Calculated properties

Crystal  System  Functional  Remark  Result
clean (-111)-oriented monoclinic ZrO2 surface  C atom (in C2H6N; bonded to 3 H and N; C-N 1.43 Å) of the adsorbed product of the step Hf(NMe2)3* → Hf(NMe2)2* + NMe2* (earlier: Hf(NMe2)4 dissociates at its bond to NMe2), coverage 0.75 per nm²  HSE06 ΔSCF on r2SCAN+rVV10 geometries  not checked against measurements; the product may have lower forms  C 1s CLS referenced to C bonded to 3 H and N in free Hf(NMe2)4, average of 8 like atoms 0.20 eV
(101)-oriented α-cristobalite SiO2 with a single-silanol surface concentration of 4.9 × 10¹⁴ cm⁻²  C atom (in C3H9O3Si; bonded to 3 H and Si; one of 2 alike) of the adsorbed product of the step O-SiMe3* + O3 → O-SiMe2(CH2-OOOH)* (earlier: SiMe3(NMe2) binds at O-H and loses NMe2 as HNMe2), coverage 0.61 per nm²  r2SCAN ΔSCF on r2SCAN+rVV10 geometries  not checked against measurements; the product may have lower forms  C 1s binding energy shift vs. C bound to 3 H and Si in gas-phase DMATMS 0.02 eV
OH-terminated amorphous Al2O3 (7.2 OH nm⁻²)  C atom (in a molecule with no bond to the surface; bonded to 3 H and Si; one of 3 alike) of intact adsorbed SiMe3(NEt2), coverage 0.90 per nm²  HSE06 ΔSCF on r2SCAN+rVV10 geometries  not checked against measurements; one small patch, and a learned potential made the glass; the surface is metastable, as it has a lower form  core-level C 1s binding-energy shift (relative to C bonded to 3 H and Si in gaseous SiMe3(NEt2)) -0.34 eV
aminated (001) surface of monoclinic HfO2 with 3.8 bridging NH2 and 3.8 bridging OH groups per nm²  C atom (in C6H18HfN3; bonded to 3 H and N; one of 6 alike) of the adsorbed product of the step N-H* + Hf(NMe2)4 → N-Hf(NMe2)3* + HNMe2, coverage 0.95 per nm²  HSE06 ΔSCF on r2SCAN+rVV10 geometries  not checked against measurements; the surface is metastable, as it has a lower form; the product may have lower forms  C 1s CLS referenced to C bonded to 3 H and N in free Hf(NMe2)4, average of 8 like atoms -1.15 eV
adsorbate-free Ru(0001)  C atom (bonded to 3 H and C; C-C 1.51 Å) of intact adsorbed (3-aminopropyl)triethoxysilane, coverage 0.63 per nm²  RPBE ΔSCF on r2SCAN+rVV10 geometries  not checked against measurements; a charge-transfer final state, so the main line may lie higher  core-level C 1s binding-energy shift (relative to C bonded to 3 H and C in gaseous APTES, after adding the adsorbate-free surface's work function) 1.03 eV
adsorbate-free Mo(110)  C atom (bonded to H, 2 C and Pt, and to Mo of the surface) of intact adsorbed Pt(MeCp)Me3, coverage 0.89 per nm²  PBEsol ΔSCF on r2SCAN+rVV10 geometries  not checked against measurements; partly dissociated, with a bond stretched by over 18%  core-level C 1s binding-energy shift (relative to C bonded to H, 2 C and Pt in gaseous Pt(MeCp)Me3, 1.41, 1.43 and 2.33 Å from its heavy neighbours, after adding the adsorbate-free surface's work function) -1.09 eV
bare TiN(100) surface  C atom (in C2H6N; bonded to 3 H and N; one of 2 alike) of the adsorbed product of the step ZrCp(NMe2)3 → Zr(C5H5)(NMe2)2* + NMe2*, coverage 0.86 per nm²  RPBE ΔSCF on r2SCAN+rVV10 geometries  not checked against measurements; the program warned about the relaxation's electronic state; the product may have lower forms; the hole is probably overscreened in this small cell  C 1s BE shift (adsorbate-free surface WF added, ref. C bonded to 3 H and N in ZrCp(NMe2)3 gas) -2.00 eV
amorphous Si3N4 slab terminated by NH2 (4.3 nm⁻²) and NH (4.3 nm⁻²)  C atom (in C5HF6O2, which has no bond to the surface; bonded to 3 F and C; one of 2 alike) of reacted hexafluoroacetylacetone (enol) (split into C5HF6O2 (with no bond to the surface) and H (on N)), coverage 0.86 per nm²  PBEsol ΔSCF on r2SCAN+rVV10 geometries  not checked against measurements; one small patch, and a learned potential made the glass; the surface is metastable, as it has a lower form; other products may be lower  C 1s binding energy shift referenced to gas-phase 1,1,1,5,5,5-hexafluoro-2,4-pentanedione (C bonded to 3 F and C), mean over 2 such atoms -2.83 eV
SiO2 on polar 4H-SiC surfaces  C atom (bonded to 1 N at 1.58 Å and 3 Si at 1.90 to 2.04 Å; bonded to the added N; 1.3 Å into the 4H-SiC from the interface at the Si face (0001) of 4H-SiC) at a Si dangling bond (backed by three C) with N in place of the Si (charge 0; 1.1 Å into the 4H-SiC from the interface at the Si face (0001) of 4H-SiC) in a stack  r2SCAN ΔSCF on HSE06 geometries  atoms' shifts narrowly missed their lab check; one small model of the interface  change in the same atom's C 1s binding energy on introducing the defect 1.39 eV
OH-covered 4H-SiC (0001) face (one OH per topmost silicon atom)  C atom (in CHF2; bonded to H and 2 F, and to O of the surface) of reacted CF2 (turned into CHF2 (with H from the slab, on O)), coverage 1.02 per nm²  PBEsol ΔSCF on r2SCAN+rVV10 geometries  not checked against measurements; an idealized termination; other products may be lower  ΔBE(C 1s) vs. gas-phase CF2 (reference C bonded to 2 F) -2.60 eV
bare Ta(110)  C atom (in C14H17Ru; bonded to 2 H and 2 C; one of 2 alike) of reacted Ru(EtCp)2 (split into C14H17Ru (on Ta) and H (on Ta)), coverage 0.81 per nm²  PBEsol ΔSCF on r2SCAN+rVV10 geometries  not checked against measurements; other products may be lower; a charge-transfer final state, so the main line may lie higher  core-level C 1s binding-energy shift (relative to C bonded to 2 H and 2 C in gaseous Ru(EtCp)2, after adding the adsorbate-free surface's work function) -0.32 eV
bare GaAs(110)  C atom (bonded to 2 F and C, and to Ga of the surface) of intact adsorbed hexafluorobutadiene, coverage 0.74 per nm²  HSE06 ΔSCF on r2SCAN+rVV10 geometries  not checked against measurements  C 1s binding energy minus that of C bonded to 2 F and C in gaseous C4F6 -3.07 eV
unpassivated silicon (100) in the p(2×2) tilted-dimer structure  C atom (bonded to H and 2 C; one of 3 alike) of intact adsorbed aniline, coverage 0.85 per nm²  PBEsol ΔSCF on r2SCAN+rVV10 geometries  not checked against measurements; less sure, as electrons probably drifted into a level that the hole pulls down  C 1s binding energy shift referenced to the C bonded to H and 2 C in gas-phase C6H5NH2, average of 3 such atoms -0.37 eV
adsorbate-free W(110)  C atom (in C8H13Pt; bonded to H and 2 C, and to 2 W of the surface; one of 2 alike) of reacted Pt(MeCp)Me3 (split into C8H13Pt (on W) and CH3 (on W)), coverage 0.88 per nm²  r2SCAN ΔSCF on r2SCAN+rVV10 geometries  not checked against measurements; other products may be lower  core-level C 1s binding-energy shift (relative to C bonded to H, 2 C and Pt in gaseous Pt(MeCp)Me3, a mean over 4 such atoms, after adding the adsorbate-free surface's work function) -0.89 eV; initial-state part of the C 1s shift (relative to C bonded to H, 2 C and Pt in gaseous Pt(MeCp)Me3, a mean over 4 such atoms, after adding the adsorbate-free surface's work function) 1.55 eV; final-state (screening) part of the C 1s shift (relative to C bonded to H, 2 C and Pt in gaseous Pt(MeCp)Me3, a mean over 4 such atoms, after adding the adsorbate-free surface's work function) -2.44 eV
bare C54-TiSi2(001)  C atom (in C3CoO3; bonded to O and Co, and to Si and Ti of the surface) of reacted Co(CO)3(NO) (split into C3CoO3 (on Si and Ti), N (on Si and Ti) and O (on Si and Ti)), coverage 0.64 per nm²  PBEsol ΔSCF on r2SCAN+rVV10 geometries  not checked against measurements; the thin slab distorts; the surface is metastable, as it has a lower form; other products may be lower  C 1s CLS with the bare substrate's work function added, vs. gaseous Co(CO)3(NO) (C site bonded to O and Co) -4.38 eV